Simulation summary

Formula & Space group & Theory & K$_0$ [GPa] \\
\hline
InGaNSb & #156 & MACE-MPA-0 (machine-learned potential) & 55 \\
Co$_2$PtAl & #139 & EAM (force field) & 175 \\
SnSi4C3Ge2 & P3m1 & PET-OMat-S (machine-learned potential) & 109 \\
Nb$_2$BP & #194 & DFT (PBE) & 208 \\
Hf$_2$ZrSnO$_8$ & #8 & r2SCAN meta-GGA & 186 \\
CuInAl & #69 & DFT (PBEsol) & 92 \\
Li$_{18}$SbAs$_5$ & #189 & MACE-MPA-0 (machine-learned potential) & 36 \\
MgZn$_7$S$_6$Se$_2$ & #156 & PET-OMat-S (machine-learned potential) & 63 \\
NaCl-type tin monoarsenide & - & DFT (PBE) & 64 \\
TaMo3 & Fm-3m & PET-MAD-S 1.6 (machine-learned potential) & 179 \\
InScTe$_3$ & #8 & SevenNet-l3i5+D3(BJ) (machine-learned potential) & 34 \\
Al$_3$GaSb$_4$ & #215 & r2SCAN meta-GGA & 56 \\
CsLuS$_2$ & #166 & PET-OMat-S (machine-learned potential) & 43 \\
CoCu & #187 & DFT (PBEsol) & 201 \\
A15 Nb3Si & Pm-3n & PET-OMat-S (machine-learned potential) & 173 \\
SnBiSbTe$_4$ & #160 & DFT-LDA & 42 \\
Pr₂TiAlO₆ & R3̄, no. 148 & MACE-MPA-0 (machine-learned potential) & 173 \\
Sn6SiGeO16 & Immm & DFT (PBEsol) & 205 \\
CuInSSe & #9 & PET-OMat-S (machine-learned potential) & 58 \\
MgHg$_3$S$_4$ & #156 & MACE-MPA-0 (machine-learned potential) & 49 \\
Li3Ag3Sn2 & Pmmm & DFT (PBE) & 48 \\
HgZn$_2$SeTe$_2$ & #44 & DFT (PBEsol) & 51 \\
InGaAlAs$_3$ & #44 & DFT (PBEsol) & 65 \\
ZnCd3Ge2Si2O12 & P1 & MACE-MPA-0 (machine-learned potential) & 200 \\